Simulation summary

Compound, Symmetry, System, Functional, Computed energy gap [eV]
WCuAl intermetallic, #151, "(0001) facet, film 10.6 angstroms in thickness", HISS, 0.00
caesium auride oxide, #194, -, r2SCAN meta-GGA, 1.65
4Hb-tantalum disulphide, -, "two-dimensional structure, 2 layers thick", HSE06+D3(BJ), 0.00
indium gallium aluminum nitride InGa₃Al₂N₆, #5, "(100) facet, film 9.6 angstroms in thickness", HISS+SOC, 3.45